Calculated properties

Q: What does r2SCAN shifted to the HSE06 gap+SOC give for BiSbCl$_6$ (P1)?
A: The long-wavelength refractive index is 2.09, the high-frequency dielectric constant ε$_∞$ is 4.36, the RI at 589 nm is 2.20, the long-wavelength Δn is 0.176, the birefringence value (Δn) at λ = 589 nm is 0.246 and the Abbe no. is 11.

Q: What does r2SCAN+rVV10 shifted to the HSE06 gap give for C8H9NO2S (P-1)?
A: The long-wavelength refractive index is 1.80, the high-frequency dielectric constant ε$_∞$ is 3.23, the RI at 589 nm is 1.84, the long-wavelength Δn is 0.354, the birefringence value (Δn) at λ = 589 nm is 0.407 and the Abbe no. is 23.